Simulation summary

compound; case; functional; remark; log10 of the net rate per site in s⁻¹, ignoring competing reactions (150 °C); log10 of the net rate per site in s⁻¹, ignoring competing reactions (250 °C); log10 of the net rate per site in s⁻¹, ignoring competing reactions (350 °C); log10 of the net rate per site in s⁻¹, ignoring competing reactions (450 °C)
monoclinic HfO₂(001) (aminated, bridging NH₂: 3.8 nm⁻², bridging OH: 3.8 nm⁻²); reaction O-H* + MoOCl4 → O-MoOCl3* + HCl, 1.06 nm² cell, gas at 10 Pa; transition-state theory on HSE06-D3(BJ)//r2SCAN+rVV10; "r2SCAN+rVV10 missed its lab check on sticking probabilities; a higher saddle may lie on the way; an unconfirmed saddle; from a constrained structure, not a true saddle; the slab has a lower form; with estimated vibrations"; 4.1; 4.2; 4.1; 4.1